First-principles data

## TiNbPdZn (P4mm), (110) surface, 5.9 Å film
vdW-DF-cx results
near-Fermi-level density of states (DOS, window half-width ≈ 0.2 eV): 0.934 states/eV per atom

## Ni₂Ag₂In₅Bi (P3m1)
HISS results
near-Fermi-level density of states (DOS, window half-width ≈ 0.2 eV): 0.363 states/eV per atom

## Mn₃Ga₂Al (Cmmm)
GAM results
near-Fermi-level density of states (DOS, window half-width ≈ 0.2 eV): 0.673 states/eV per atom
spin polarization near the Fermi level: -26.88 %
maximum local spin moment: 3.035 Bohr magnetons

## Y₂Rh₂Au (P4/mbm), (101) facet, d_slab = 10.1 Å
r2SCAN results
near-Fermi-level density of states (DOS, window half-width ≈ 0.2 eV): 0.483 states/eV per atom

## Sc6Ga2N (Fm-3m), (111) surface, 10.0 Å film
r2SCAN results
near-Fermi-level density of states (DOS, window half-width ≈ 0.2 eV): 1.068 states/eV per atom

## TiCrC (R3m), (11-20) facet, d_slab = 10.3 Å
PBEsol results
near-Fermi-level density of states (DOS, window half-width ≈ 0.2 eV): 0.889 states/eV per atom

## Ir3PtAl4 (P4/mmm), (110) surface, 6.2 Å film
HISS results
near-Fermi-level density of states (DOS, window half-width ≈ 0.2 eV): 0.414 states/eV per atom

## LaCoGeN (P4/nmm), (100) facet, d_slab = 9.6 Å
r2SCAN results
near-Fermi-level density of states (DOS, window half-width ≈ 0.2 eV): 0.450 states/eV per atom

## Ba₂Pt₃, (110) thin film, thickness ≈ 7 Å, Ni substituted for the outermost Pt
r2SCAN results
near-Fermi-level density of states (DOS, window half-width ≈ 0.2 eV): 0.545 states/eV per atom

## Ni₂CuAl₄ (Amm2), (010) facet, d_slab = 4.1 Å
r2SCAN results
near-Fermi-level density of states (DOS, window half-width ≈ 0.2 eV): 0.597 states/eV per atom

## TaNi₃ (R-3m), (0001) facet, d_slab = 19.2 Å
r2SCAN+rVV10 results
near-Fermi-level density of states (DOS, window half-width ≈ 0.2 eV): 0.392 states/eV per atom

## Ti₅Ru (P6₃/mmc), (10-10) facet, d_slab = 14.1 Å
r2SCAN-L results
near-Fermi-level density of states (DOS, window half-width ≈ 0.2 eV): 1.448 states/eV per atom